BEEF-vdW run on CdZn3Te4 [R3m] finished: cell volume per atom = 32 A^3/atom
GGA-PBEsol run on Ca2Rh3As [R-3m], -1% biaxial strain in the (0001) plane finished: cell volume per atom = 17 A^3/atom
r²SCAN run on NiZnAs [F-43m] finished: cell volume per atom = 15 A^3/atom
vdW-DF3-opt2 run on HfTi2N2 [Immm], external pressure of 5 GPa finished: cell volume per atom = 12 A^3/atom
GGA-PBEsol run on BaAlZn2 [Fm-3m] finished: cell volume per atom = 22 A^3/atom
r2SCAN+D3(BJ) run on RbKMg2Sb2 [P4mm] finished: cell volume per atom = 32 A^3/atom
AM05 run on Ni3In2Au [P6/mmm] finished: cell volume per atom = 16 A^3/atom
GGA-PBEsol run on GaAlNP [P3m1], -0.75% uniaxial strain parallel to [11-20] finished: cell volume per atom = 15 A^3/atom